Q: What does LAK give for monoclinic NaLi3Zr2Se6 [C2, no. 5] (remark: doubtful: it includes the strain energy of another functional's geometry)?
A: The energy of mixing from Na2ZrSe3 and Li2ZrSe3 in the C2/m structure is 3.526 meV/atom.